With r2SCAN+rVV10, we obtain for orthorhombic LaGaSb2 in C2221 a density of 6.82 g/cm3, an E_compound − E_competing phases of 35 meV/atom, a cohesive energy Ec of 4.04 eV/atom and a Fermi-level density of states of 0.22 per eV per atom. Calculations on the (001) surface of Mg3CdTe4 in P-4m2 with r²SCAN (remark: may be polar) yield a surface energy per unit area of 1.2 J m-2. With r2SCAN+rVV10, we obtain for tetragonal MgAl2Se4 in I-4 a density of 3.72 g/cm3, an E_compound − E_competing phases of -20 meV/atom and a cohesive energy Ec of 4.02 eV/atom. Calculations on tetragonal Ni3Pt2 in P4mm with r²SCAN yield a density of 14.84 g/cm3, an E_compound − E_competing phases of 46 meV/atom, a cohesive energy Ec of 5.13 eV/atom and a Fermi-level density of states of 1.10 per eV per atom.